First-principles data

compound & space group & case & theory & remark & result \\
\hline
trigonal Mg2Cd3Zn3O8 & P3m1 & +2.4% uniaxial deformation along [0001], cell otherwise fixed & DFT-LDA & - & hole mass (harmonic mean over directions) 0.625 m_e; energy relative to the unstrained cell 4.603 meV/atom; uniaxial stress, positive in tension 4.726 GPa \\
elpasolite Cs2NaYF6 & - & - & GGA-PBE & doubtful & hole mass (harmonic mean over directions) 6.020 m_e \\
BaPb2As2O8 & P1 & +2% biaxial strain in the (010) plane, other dimensions held & GGA-PBE & - & hole mass (harmonic mean over directions) 1.876 m_e; energy relative to the unstrained cell 4.491 meV/atom; mean in-plane stress, positive in tension 2.047 GPa \\
tetragonal CsKHCl & P4mm & - & GGA-PBEsol & - & hole mass (harmonic mean over directions) 1.069 m_e; shear modulus (Hill average) 6.15 GPa; Young's modulus (Hill average) 15.95 GPa; elastic constant C11 24.39 GPa; elastic constant C12 11.50 GPa \\
ScGa3O6 & Cm & +3% biaxial strain in the (001) plane & GGA-PBEsol & doubtful & hole mass (harmonic mean over directions) 1.027 m_e \\
LiAgP2Se6 & C2 & - & GGA-PBEsol & - & hole mass (harmonic mean over directions) 0.419 m_e \\
orthorhombic SiSe2 & Ibam & -0.75% (001) biaxial strain & r2SCAN+rVV10 & - & hole mass (harmonic mean over directions) 1.229 m_e; energy relative to the unstrained cell 0.433 meV/atom; mean in-plane stress, positive in tension -0.210 GPa \\
SnSSe & - & sheet, in-plane uniaxial ε = +2.25%, ⊥ shortest lattice translation & MS2 & - & hole mass (harmonic mean over directions) 0.399 m_e \\
orthorhombic BaPbZr2O6 & Pmm2 & +1% (001) biaxial strain & PW91 & doubtful & hole mass (harmonic mean over directions) 1.605 m_e \\
orthorhombic SiO2 & Ama2 & - & WC & - & hole mass (harmonic mean over directions) 4.288 m_e \\
rhombohedral LiNbTeO6 & R3 & - & GGA-PBE & - & hole mass (harmonic mean over directions) 3.463 m_e; shear modulus (Hill average) 92.20 GPa; Young's modulus (Hill average) 215.6 GPa; elastic constant C11 211.7 GPa; elastic constant C12 16.82 GPa; elastic constant C13 73.63 GPa \\
KScSn2O6 & Pmm2 & +1.5% biaxial strain in the (010) plane & GGA-PBE & doubtful & hole mass (harmonic mean over directions) 3.284 m_e \\
Al4P3As & Amm2 & +1.2% uniaxial strain along [010] & GGA-PBEsol & - & hole mass (harmonic mean over directions) 0.320 m_e; energy relative to the unstrained cell 1.089 meV/atom; uniaxial stress, positive in tension 1.380 GPa \\
monoclinic TaNb2SbO10 & Pm & - & optB86b-vdW & - & hole mass (harmonic mean over directions) 1.764 m_e \\
trigonal ordered In0.5Al0.5Sb & P3m1 & under biaxial strain of -1.5% in the (0001) plane, other dimensions fixed & DFT-LDA & - & hole mass (harmonic mean over directions) 0.093 m_e \\
monoclinic ordered Ga0.125Al0.875N & Cm & - & GGA-PBEsol & - & hole mass (harmonic mean over directions) 0.674 m_e \\